clean RuAl(110) slab, surface Ru atom (bonded to 6 Al and 4 Ru, and to F of the adsorbate; level with the adsorbate-free surface's top heavy atom; one of 2 alike) beside reacted SF6 (split into F3S (on Ru), 2 × F (on Al and Ru) and F (on Al)), coverage 1.00 × 10¹⁴ cm⁻² / RPBE ΔSCF on r²SCAN+rVV10 geometries (remark: its lab check passed, but had no case like this; other products may be lower) / Ru 3d5/2 BE shift from the substrate signal: -0.11 eV
a-InGaO (In:Ga = 3:1), O atom (bonded to 3 In at 2.00 to 2.10 Å), defect-free, melt-quenched sample 2 / LAK on r²SCAN geometries (remark: such values missed their lab check; a learned potential made the glass) / ¹⁷O quadrupolar coupling constant C_Q: 4.19 MHz
bare C54-TiSi2(001), tricarbonyl(trimethylenemethane)ruthenium adsorbed on a full inhibitor layer of aniline (bound by aniline → C6H6N* + H*; 4.5 per nm²), 1.57 nm² cell, gas at 10 Pa / transition-state theory on rev-vdW-DF2//r²SCAN+rVV10 (remark: not checked against measurements; the slab has a lower form; with estimated vibrations) / log10 of the equilibrium fractional coverage by the intact molecule at 250 °C, ignoring reactions: -11.2
Zr4Al3 [P6/mmm], r2SCAN structure / r²SCAN + Boltzmann transport with a constant mean free path (remark: this method missed its lab check; may not be converged) / Hall carrier density at 295 K from the absolute value of the average Hall coefficient: 2.07 ×10²² cm⁻³ / 295 K Hall mobility per nm of MFP: 1.75 cm2/V·s
amorphous HfO<sub>2</sub> on an amorphous Al<sub>2</sub>O<sub>3</sub> substrate, O atom (bonded to 1 Al at 1.82 Å and 2 Hf at 2.07 to 2.17 Å; 1.6 Å from the defect's centre; 1.3 Å into the amorphous HfO2 from the interface) at an O vacancy (charge +1; spin moment 1 μB; 1.7 Å into the amorphous HfO2 from the interface) in a stack / r²SCAN ΔSCF on HSE06 geometries (remark: atoms' shifts narrowly missed their lab check; one small model of the interface; the mean of any spin-split line; includes a wider rearrangement of the stack; the carrier is trapped on other atoms nearby) / XPS binding-energy shift of O 1s from the same atom's defect-free value: -0.23 eV
amorphous indium gallium zinc oxide with an atomic ratio of In:Ga:Zn = 2:1:2, Zn atom (bonded to 4 O at 1.91 to 2.19 Å), defect-free, melt-quenched sample 3 / HSE06 on r²SCAN geometries (remark: such values missed their lab check; a learned potential made the glass) / ⁶⁷Zn C_Q: 34.2 MHz
cubic cobalt disilicide [Fm-3m, no. 225], isolated 1.24 nm thick (100) slab, 9 atomic layers, Si-terminated on both sides, ordered N adlayer of 7.1 atoms/nm² on the top surface, T = 300 K, transport along [001] / r2SCAN meta-GGA (remark: not checked against measurements) / Sharvin conductance per width G<sub>Sh</sub>/W at a Fermi-level offset of -0.2 eV: 10.1 G₀/nm / Sharvin conductance per width G<sub>Sh</sub>/W at a Fermi-level offset of -0.1 eV: 9.85 G₀/nm / Sharvin conductance per width G<sub>Sh</sub>/W at a Fermi-level offset of +0.1 eV: 9.23 G₀/nm / Sharvin conductance per width G<sub>Sh</sub>/W at a Fermi-level offset of +0.2 eV: 9.61 G₀/nm
dangling bond of O3≡Ge• type near the Ge(001)/GeO<sub>2</sub> interface, 3.7 Å into the amorphous GeO2 from interface 2, total charge 0, reaction: Ge-H + H2O → Ge-OH + H2 / HISS + transition-state theory with a kT/h prefactor (remark: one path at one site in one model; not checked against measurements) / log10 of the zero-point-energy-corrected forward reaction frequency in Hz (s⁻¹) at 125 °C: -16.1 / log10 of the zero-point-energy-corrected forward reaction frequency in Hz (s⁻¹) at 400 °C: -4.0
Me-amd adlayer on Ru(0001), 1.02 nm² cell, Me-amd: N,N'-dimethylacetamidinate / r²SCAN+rVV10//rev-vdW-DF2 (remark: not checked against measurements; a forced packing, past saturation) / average formation energy ΔE<sub>form</sub> per adsorbed species at 4.9 adsorbates/nm², with gaseous CH<sub>4</sub>, NH<sub>3</sub> and H<sub>2</sub> as references: 4.61 eV / average formation energy ΔE<sub>form</sub> per adsorbed species at 5.9 adsorbates/nm², with gaseous CH<sub>4</sub>, NH<sub>3</sub> and H<sub>2</sub> as references: 5.65 eV
ferroelectric LN, In dopant on a Nb site (In<sub>Nb</sub>) / HSE06 hybrid DFT (remark: a further charge may be stable) / lowest stable charge state: -2 e
cubic carbon [Fd-3m, no. 227], substitutional Sc dopant (Sc<sub>C</sub>) / DD-RSH-CAM (remark: a charge may not be stable; this method missed its lab check) / most positive stable charge state: 2 e
amorphous InGaZnO4 of low density (5.53 g/cm³), O atom (bonded to 2 In and 1 Zn; 3.53 Å from the defect) at an O vacancy (charge +2; the missing O was bonded to 2 In and 2 Ga; nearest metals In at 2.3 Å, Ga at 2.5 Å, In at 2.6 Å, Ga at 3.0 Å and Ga at 3.3 Å) / HSE06 on r²SCAN geometries (remark: such values missed their lab check; a learned potential made the glass) / ¹⁷O quadrupolar coupling constant C_Q: 5.69 MHz
gas-phase dissociative ionization e⁻ + SnMe3(NSi2H6) → SnMe3 + NSi2H6⁺ (rearranged) + 2 e⁻ / ωB97M-V//ωB97X-D3(BJ) (remark: not checked against measurements) / thermochemical threshold at 0 K: 9.51 eV
alpha-quartz silicon dioxide [P3<sub>2</sub>21, no. 154], complex formed by an interstitial H atom and a B dopant on a Si site (H<sub>i</sub>–B<sub>Si</sub>), charge -1, spin 1/2, about C1 symmetry, nucleus: B with 4 O at 1.46 to 1.47 Å, part of the defect, 2.69 Å from the atom with the most spin / HSE06 hybrid DFT (remark: this charge is never the stable one; in a test radical the isotropic part was over 25% off the all-electron value) / A(¹¹B) principal value (smallest in magnitude): -1.47 MHz / boron-11 HFC principal value (second largest in magnitude): 1.47 MHz / boron-11 HFC principal value (largest in magnitude): -2.22 MHz / core-polarization contribution to the ¹¹B isotropic hyperfine coupling constant: 0.02 MHz
amorphous indium gallium zinc oxide with an atomic ratio of In:Ga:Zn = 1:1:4, O atom (bonded to 2 In and 2 Zn; 3.00 Å from the defect) at an O vacancy (charge 0; the missing O was bonded to 4 Zn; nearest metals Zn at 1.7 Å, Zn at 1.8 Å, Zn at 2.0 Å, Zn at 2.1 Å and Zn at 2.8 Å) / LAK on r²SCAN geometries (remark: such values missed their lab check; a learned potential made the glass) / ¹⁷O quadrupolar coupling constant C_Q: 2.82 MHz
GaN:Be,O (layered hexagonal, planarity enforced, Be = 4.17% of cations, O = 4.17% of anions), zero pressure, one Ga<sub>46</sub>Be<sub>2</sub>N<sub>46</sub>O<sub>2</sub> SQS / r2SCAN meta-GGA (remark: not checked against measurements) / total energy difference with respect to the wurtzite phase: 469.6 meV per formula unit